Computed values

At the r2SCAN level, Ta3Ru4Cu (space group Pmmm) shows a theoretical band gap of 0.0 eV.

According to HSE06, CuZn2AlSe4 (space group I-42m) has a theoretical band gap of 2.2 eV.

According to HSEsol, Zn15Sn16BSb32 (space group P-4) has a theoretical band gap of 0.0 eV.

According to HSE06, Ra5Ga6O14 (space group Cmc21) has a theoretical band gap of 4.0 eV.

According to HSE06, SrMgO2 (space group P3_121) has a theoretical band gap of 4.8 eV.

At the HSE06 level, parakeldyshite (Na2ZrSi2O7) shows a theoretical band gap of 6.5 eV.

At the DD-r2SCANH with spin-orbit coupling level, Cs2TeSe2 (space group Cmc2_1) shows a theoretical band gap of 2.0 eV.

According to r2SCANh, LaSc15W16N48 (space group R3) has a theoretical band gap of 2.3 eV.

At the r2SCAN+rVV10 level, Ag2SiS3 (space group P21/c) shows a theoretical band gap of 1.8 eV.

According to HSE06, Ba3NbAs3O (space group Pnma) has a theoretical band gap of 1.6 eV.

According to r2SCAN+rVV10, Rb2Zn5As4 (space group Cmcm) has a theoretical band gap of 0.6 eV.

According to HSE06, Ba4HfSb4 (space group P-43n) has a theoretical band gap of 1.5 eV.

According to GW (G0W0 from r2SCAN), Ca4TiN4 (space group P-1) has a theoretical band gap of 2.6 eV.

According to HSE06, strontium zinc oxysulfide (space group P6_3mc) has a theoretical band gap of 3.8 eV.

At the r2SCAN level, PrIrGe (space group Pnma) (remark: 4f levels left out) shows a theoretical band gap of 0.0 eV.

According to r2SCAN, Zr2AgIn (space group P4/mmm) has a theoretical band gap of 0.0 eV.

At the HSE06 level, Cu3SbTe3 (space group R-3) shows a theoretical band gap of 0.7 eV.

According to HSE06, GaAl53N54 (space group R3) has a theoretical band gap of 5.5 eV.

At the HSE06 level, TaNb2O6 (space group P2_1/c) shows a theoretical band gap of 0.6 eV.

At the r2SCAN level, Co7Ni5 (space group Pmm2) shows a theoretical band gap of 0.0 eV.

According to r2SCAN, Rb16K7CrRh8Cl48 (space group P1) has a theoretical band gap of 0.6 eV.

According to r2SCAN, Ti7Rh (space group Immm) has a theoretical band gap of 0.0 eV.

In the lab, CsGeTaS5 (triclinic) shows a band gap of 1.99 eV. At the G0W0 with spin-orbit coupling level, CsGeTaS5 (space group P-1) shows a theoretical band gap of 2.9 eV.

According to HSE06, Ga4SiC4 (space group P63mc) has a theoretical band gap of 1.7 eV.

At the HSE06 level, GaGeO3 (space group P-31m) shows a theoretical band gap of 3.9 eV.

At the HSE06 level, InGa2AlO6 (space group C2/c) shows a theoretical band gap of 3.8 eV.

At the r2SCAN level, Li6Ba2Mg (space group C2/m) shows a theoretical band gap of 0.0 eV.

According to HSE06, Zn3BeSe4 (space group I-42m) has a theoretical band gap of 3.0 eV.

According to DD-r2SCANH with spin-orbit coupling, Cu2InGaS4 (space group I-42m) has a theoretical band gap of 1.4 eV.

At the HSE06 level, potassium platinocyanide (space group Pccn) shows a theoretical band gap of 2.6 eV.

According to HSE06, Na2CdSe2 (space group Ibam) has a theoretical band gap of 2.2 eV.

At the GW (G0W0 from HSE06) level, Ag2HgGeTe4 (space group I-4) (start: HSE06) shows a theoretical band gap of 0.7 eV.